| Compound | Symmetry | Case | Method | Remark | Static k value | experiment |
|---|---|---|---|---|---|---|
| monoclinic antimony(III) oxyfluoride | P2₁/c | - | PBE+D3(BJ) | - | 33.8 | - |
| brucite-type H₂CdO₂ | - | - | r2SCAN+D3(BJ)-ATM | - | 7.5 | - |
| orthorhombic KLaTi₂O₆ | Amm2 | +2% [001] uniaxial strain | PBE | - | 107.1 | - |
| cubic calcium sulphate | F-43m | - | r2SCAN | - | 3.2 | CaSO4 (anhydrite, Cmcm): static permittivity = 6.5 (at 1 MHz) |
| rhombohedral YAlN₂ | R3m | - | PBEsol | - | 12.4 | - |
| trigonal W₂SSe₃ | P3m1 | -1.5% [1-100] uniaxial strain | PBE+D3(BJ) | - | 13.0 | - |
| orthorhombic MgCdZn₂O₄ | Pmm2 | (100) biaxial strain, ε = -1% | LDA | doubtful | 9.2 | - |
| tetragonal TlSbO₂ | P4mm | (001) biaxial strain, ε = -2.25% | PBE+D3(BJ) | - | 16.2 | - |
| GeTiO4 | Cmmm | - | PBE | doubtful | 149.2 | - |
| cubic perovskite cesium zinc trifluoride | - | - | PBEsol | - | 10.4 | - |
| Ti4CoIr3Sb4 | P-43m | - | PBEsol | doubtful | 27.3 | - |
| rhombohedral CaMgC₂O₆ | R-3 | same cell size and shape as CaCdC₂O₆ | PBEsol | - | 9.7 | unstrained CaMgC2O6 (dolomite, R-3): static permittivity = 8 |
| tetragonal aluminum orthophosphate | I-4 | (001) in-plane biaxial strain of +2%, no out-of-plane cell relaxation | PBEsol | - | 3.8 | unstrained AlPO4 (phase not stated): static permittivity = 3 (microwave dielectric ceramic) |
| cubic BaSrHfTiO₆ | F-43m | - | PBEsol | doubtful | 96.7 | - |
| tetragonal YInN₂ | P4/nmm | - | PBE | doubtful | 69.6 | - |
| hexagonal Sr₂TlAsI₂ | P-6m2 | - | PBE | doubtful | 15.4 | - |